Calculations on ordered Ta$_{0.25}$Nb$_{0.75}$N (100) (space group Imm2) (t$_{film}$ = 4.4 Å) with DFT-r2SCAN yield a work function Φ of 4.1 eV.

Calculations on a neutral copper vacancy (V$_\text{Cu}$) in CuThRbS$_{3}$ (space group Cmcm) (relative to the pure elements, supercell of 36 atoms) with DFT-PBEsol yield a formation enthalpy of 1.6 eV.

Calculations on TaHfN$_{2}$ (space group Amm2) with optB86b-vdW yield a near-Fermi-level density of states (DOS, window half-width ≈ 0.4 eV) of 0.318 states/eV per atom.

With DFT-HSE06, we obtain for ordered Si$_{0.5}$Ge$_{0.5}$ (010) (space group Amm2) (13.9 Å thick hydrogen-passivated film) a calculated band gap E$_{g}$ of 1.5 eV. Measurements on Si0.5Ge0.5 (alloy, amorphous) find an optical gap of 1.45 eV (film, hydrogenated a-Si,Ge:H, about 50 at.% Ge, glow discharge, Tauc plot).